{"compound": "ScCm2TaO7", "space_group": "Imma", "method": "DFT-r2SCAN", "average volume of scandium atoms by Bader partitioning [Å³]": 8.5, "mean Bader volume per curium atom [Å³]": 17.0, "average volume of tantalum atoms by Bader partitioning [Å³]": 8.9, "average volume of oxygen atoms by Bader partitioning [Å³]": 13.5}
{"compound": "Li3VO4·8H2O", "space_group": "P1", "method": "r2SCAN+rVV10", "average volume of lithium atoms by Bader partitioning [Å³]": 3.1, "average volume of vanadium atoms by Bader partitioning [Å³]": 7.7, "average volume of oxygen atoms by Bader partitioning [Å³]": 18.8, "average volume of hydrogen atoms by Bader partitioning [Å³]": 1.6}
{"compound": "MnFr2Te2S6", "space_group": "P-3c1", "method": "r2SCAN+rVV10", "average volume of francium atoms by Bader partitioning [Å³]": 41.4, "average volume of manganese atoms by Bader partitioning [Å³]": 11.8, "average volume of tellurium atoms by Bader partitioning [Å³]": 25.8, "average volume of sulfur atoms by Bader partitioning [Å³]": 31.3}
{"compound": "Ba4Nb3O12", "space_group": "P63mc", "method": "DFT-r2SCAN", "average volume of barium atoms by Bader partitioning [Å³]": 22.3, "average volume of niobium atoms by Bader partitioning [Å³]": 9.1, "average volume of oxygen atoms by Bader partitioning [Å³]": 13.9}
{"compound": "Rh2NiLa6", "space_group": "P21/c", "method": "DFT-r2SCAN", "average volume of lanthanum atoms by Bader partitioning [Å³]": 30.1, "average volume of nickel atoms by Bader partitioning [Å³]": 24.4, "average volume of rhodium atoms by Bader partitioning [Å³]": 32.5}
{"compound": "AlIrRhHf", "space_group": "F-43m", "method": "DFT-r2SCAN", "average volume of hafnium atoms by Bader partitioning [Å³]": 11.7, "average volume of rhodium atoms by Bader partitioning [Å³]": 19.5, "average volume of iridium atoms by Bader partitioning [Å³]": 24.4, "average volume of aluminum atoms by Bader partitioning [Å³]": 6.5}
{"compound": "Pt2Pd3Fe", "space_group": "Cmmm", "method": "DFT-r2SCAN", "average volume of iron atoms by Bader partitioning [Å³]": 10.1, "average volume of palladium atoms by Bader partitioning [Å³]": 14.6, "average volume of platinum atoms by Bader partitioning [Å³]": 17.1}
{"compound": "Ca7SeBr12", "space_group": "R-3", "method": "r2SCAN+rVV10", "average volume of calcium atoms by Bader partitioning [Å³]": 13.7, "average volume of selenium atoms by Bader partitioning [Å³]": 38.0, "average volume of bromine atoms by Bader partitioning [Å³]": 42.0}